{"formula": "AlAs–GaAs1−xSbx (x = 0.25) heterointerface on GaAs(001)", "xc": "HSE06+SOC", "conduction band discontinuity ΔE_c (positive if higher in GaAs0.75Sb0.25) [eV]": -0.0489, "valence band discontinuity ΔE_v (positive if higher in AlAs) [eV]": -0.981, "theoretical band gap E_g of AlAs [eV]": 1.97, "theoretical band gap E_g of GaAs0.75Sb0.25 [eV]": 0.941}
{"formula": "uranium rhodium silicide (URhSi2)", "sg": "Pnma, orthorhombic", "xc": "r2SCAN", "magnetic moment per atom [Bohr magnetons per atom]": 0.00}